We ran r2SCAN+rVV10 on orthorhombic O12PbSn5 (space group Cmmm, orthorhombic) and found that its net magnetic moment μ is 0.00 μB per atom.
We ran DFT (r2SCAN) on hexagonal Ba2N9TaW3 (space group P63/m, hexagonal) and found that its net magnetic moment μ is 0.00 μB per atom.